Computed values

formula; case; functional; remark; result
paraguanajuatite (Bi2Se3); Cl interstitial (Cl_i); r2SCAN+rVV10; the guest may have taken a host atom's site; Bader charge of the Cl atom in charge state -1 -0.65 e
Cl on N's site in a stack of amorphous HfO2 between TiN(001) electrodes; in the electrode's outer plane at interface 1, at a site bonded to 5 Ti, 8.6×10¹³ per cm²; GGA-PBEsol; one site in one model; Bader charge of the Cl atom -0.78 e